According to DFT (r2SCAN), interstitial He in Rh [Fm-3m] (in the lowest form on its migration path) (remark: the same calculation in PBEsol missed its lab check) has a defect relaxation volume of 7.4 Å^3.

At the PBEsol on HSE06 geometries level, the hydrogen–iron complex (H<sub>i</sub>–Fe<sub>i</sub>) in diamond cubic Si (charge 0, spin 3/2, about Cs symmetry, nucleus: Si with 4 Si at 2.36 to 2.39 Å and 1 Fe at 2.88 Å, 2.88 Å from the atom with the most spin, mean of 2 alike) shows a Voronoi spin population of the atom of 0.011 electrons.

At the LAK on r2SCAN geometries level, an O atom (bonded to 2 In, 1 Ga and 1 Zn; 2.79 Å from the defect) at an O vacancy holding two H (charge +2; as one H on metal and a hydroxyl; the missing O was bonded to 2 In and 2 Zn; nearest metals Zn at 1.7 Å, Zn at 1.9 Å, In at 2.9 Å, In at 3.4 Å and Ga at 3.5 Å) in amorphous InGaZnO<sub>4</sub> quenched at 270 K/ps (remark: such values missed their lab check; a learned potential made the glass; includes a lasting rearrangement of the glass) shows a nuclear quadrupole coupling constant C_Q of ¹⁷O of 1.92 MHz.

According to DFT (r2SCAN), the polar o-phase of Hf<sub>0.5</sub>Zr<sub>0.5</sub>O<sub>2</sub> (Pca2₁) ((101) film, -3% biaxial strain, Hf<sub>16</sub>Zr<sub>16</sub>O<sub>64</sub> SQS cell, single domain, axis 1 = long axis, axis 3 ∥ P (fluorite reference)) (remark: not checked against measurements) has an elastic stiffness C<sub>11</sub> of 425 GPa, an elastic stiffness C<sub>22</sub> of 387 GPa, an elastic stiffness C<sub>33</sub> of 397 GPa, an elastic stiffness C<sub>23</sub> of 138 GPa, an elastic stiffness C<sub>13</sub> of 129 GPa and an elastic stiffness C<sub>12</sub> of 187 GPa.

At the rev-vdW-DF2 level, the surface reaction cyclo[CCHCH(O)CHCHCH](ads) → cyclo[CCCH(O)CHCHCH](ads) + H(ads) on Mo(321) (remark: this method missed its lab check) shows an intrinsic activation energy of the surface step, from the adsorbed reactant of 0.21 eV.

At the DFT (r2SCAN) level, a Zn atom (bonded to 5 O; 3.78 Å from the defect) at interstitial H (charge -1; as H on metal; nearest metals Zn at 1.7 Å, Zn at 1.8 Å, Zn at 2.2 Å, Zn at 2.7 Å and Zn at 2.9 Å) in amorphous multicomponent oxide with In, Ga and Zn cations in a mole ratio of 1:1:4 (remark: not checked against measurements; a learned potential made the glass; usually not the lowest form at this charge; without the cell's charged background, about 0.2 eV higher per unit of positive charge; with the core hole its sign may differ) shows a Zn 1s XPS binding energy shift (initial-state approximation) referenced to the mean of all Zn sites in the defect-free film of 0.29 eV and a Zn 1s binding energy shift in the initial-state approximation, relative to the same atom without the defect of -0.01 eV.

According to scalar-relativistic r2SCAN, a neutral F atom interacting with a second neutral F atom in vacuum (best candidate found for the electronic ground state) has a HOMO energy at 1.3 Å of -9.40 eV.

According to HSE06 on r2SCAN+rVV10 geometries, indium-doped Al<sub>0.83</sub>Sc<sub>0.17</sub>N, hexagonal BN-like polymorph with planarity enforced, 16.7% cation-site doping (fully relaxed Al<sub>32</sub>Sc<sub>8</sub>In<sub>8</sub>N<sub>48</sub> supercell, one special quasi-random structure) (remark: this method missed its lab check) has a calculated band-gap energy (counting any defect levels) of 3.2 eV.